Simulation summary

- Sn3AsTe2 [C2/m]: DFT-PBEsol (remark: doubtful: it relaxed to a cell whose proportions differ from the given one's by over 8%) DOS near E_F (about ±0.2 eV) 0.484 states/eV per atom
- In3Ga2Te3Se2(100) surface [I4/mmm], 4.2 Å film: DFT-PBEsol (remark: doubtful) DOS near E_F (about ±0.2 eV) 0.275 states/eV per atom
- Ti2Nb2CN3(110) surface [P4/mmm], 8.6 Å film: hybrid DFT (HSE06) DOS near E_F (about ±0.2 eV) 0.318 states/eV per atom
- Ta6Cr5Mn(001) surface [Immm], 6.5 Å film: DFT-PBEsol DOS near E_F (about ±0.2 eV) 1.249 states/eV per atom, largest on-site spin moment 1.145 μ_B
- LaPd4Ge2(001) surface [P4_2/mnm], 9.8 Å film: DFT-PBEsol DOS near E_F (about ±0.2 eV) 0.718 states/eV per atom
- Sr8Ag(001) surface [I4/mmm], 4.4 Å film: DFT-PBEsol (remark: doubtful) DOS near E_F (about ±0.2 eV) 0.946 states/eV per atom
- AgCu3(101) surface [P4/nmm], 8.0 Å film: DFT-PBEsol DOS near E_F (about ±0.2 eV) 0.333 states/eV per atom
- Sr2Au2Al(100) surface [Fdd2], 10.8 Å film: r2SCAN+D4+SOC DOS near E_F (about ±0.2 eV) 0.440 states/eV per atom
- V2Pd3(110) surface [I4/mmm], 7.6 Å film: DFT-PBEsol DOS near E_F (about ±0.2 eV) 1.124 states/eV per atom, spin polarization around the Fermi energy 12.49 %, largest on-site spin moment 1.338 μ_B
- TaV3Te8 [R-3m], two-dimensional crystal, 2 layers: TM DOS near E_F (about ±0.2 eV) 0.422 states/eV per atom, spin polarization around the Fermi energy 23.71 %, largest on-site spin moment 1.452 μ_B
- CaLaZn [I4mm]: r2SCAN+SOC DOS near E_F (about ±0.2 eV) 0.851 states/eV per atom, average Fermi velocity 2.861 10⁵ m/s
- Ti4CSb2, (001) thin film, about 14 Å thick (on the ordered crystal's own axes), with V for the outermost Ti: DFT-PBEsol DOS near E_F (about ±0.2 eV) 0.752 states/eV per atom, spin polarization around the Fermi energy -0.64 %
- ScInAl(11-20) surface [P-6m2], 13.9 Å film: r2SCAN+D3(BJ) DOS near E_F (about ±0.2 eV) 0.459 states/eV per atom
- NiCu5 [Amm2], (010) surface, 6.3 Å film: r2SCAN+rVV10 DOS near E_F (about ±0.2 eV) 0.416 states/eV per atom
- V5Al3 [I-4m2]: optPBE-vdW DOS near E_F (about ±0.2 eV) 0.724 states/eV per atom
- Mg2IrAl3(10-10) surface [P6_3/mmc], 9.1 Å film: hybrid DFT (HSE06) DOS near E_F (about ±0.2 eV) 0.339 states/eV per atom
- YbHg [Pm-3m]: r2SCAN+SOC (remark: doubtful) DOS near E_F (about ±0.2 eV) 4.383 states/eV per atom, average Fermi velocity 0.863 10⁵ m/s
- Ta5Co(100) surface [Cmmm], 9.1 Å film: N12 DOS near E_F (about ±0.2 eV) 1.008 states/eV per atom
- MgInBi(010) surface [Pnma], 10.0 Å film: DFT-PBEsol DOS near E_F (about ±0.2 eV) 0.374 states/eV per atom
- La2NiGaSi2(100) surface [Imm2], 8.3 Å film: AM05 DOS near E_F (about ±0.2 eV) 0.652 states/eV per atom
- Y5PtSe4 [I4/mmm], (100) surface, 6.0 Å film: hybrid DFT (HSE06) (remark: doubtful) DOS near E_F (about ±0.2 eV) 0.495 states/eV per atom
- NbW8, (100) thin film, about 10 Å thick: vdW-DF-C09 DOS near E_F (about ±0.2 eV) 0.727 states/eV per atom
- NbTe2 [P6_3/mmc], two-dimensional crystal, 1 layer: LDA (VWN) DOS near E_F (about ±0.2 eV) 0.782 states/eV per atom
- Mg5Bi, (10-10) thin film, about 8 Å thick ({11-20} on the underlying hexagonal axes), with In for the outermost Mg: DFT-PBEsol (remark: doubtful) DOS near E_F (about ±0.2 eV) 0.384 states/eV per atom